{"formula": "AlInBi4Se8", "sg": "P2/m, monoclinic", "case": "-2% uniaxial strain along [100]", "xc": "PBEsol", "remark": "doubtful: it relaxed to a cell whose proportions differ from the given one's by over 8%", "cell volume per atom [Å3/atom]": 25.9}
{"formula": "TiPdHg2", "sg": "P4/mmm, tetragonal", "xc": "TPSS", "remark": "not the ground state; doubtful", "Fermi-surface average of v_F [10⁵ m/s]": 3.332}
{"formula": "SrPbHf2O6", "sg": "Imm2", "case": "+1.5% biaxial strain in the (100) plane", "xc": "PBEsol", "median optical transition energy [eV]": 6.662, "strain energy per atom [meV per atom]": 5.921, "mean in-plane normal stress in the tension-positive convention [GPa]": 4.790}
{"formula": "Sc2NiB4", "sg": "Ibam, orthorhombic", "xc": "r2SCAN", "calculated E_gap [eV]": 0.00}
{"formula": "V7Rh", "sg": "Im-3m, cubic", "xc": "r2SCAN", "Voigt-Reuss-Hill Poisson ratio ν_VRH": 0.439}
{"formula": "ordered ZnGa0.5Al0.5", "sg": "Pmma, orthorhombic", "xc": "LDA", "remark": "doubtful: it includes the strain energy of another functional's geometry", "formation enthalpy [eV per atom]": 0.03}
{"formula": "open-framework Si (Si24)", "case": "+1.12% shear strain between [010] and [100]", "xc": "r2SCAN", "strain energy per atom [meV per atom]": 0.456, "stress in shear [GPa]": 0.602}
{"formula": "Al5InNP3As2", "sg": "Pm, monoclinic", "xc": "SOGGA11", "Debye temperature derived from elastic moduli [K]": 392.4}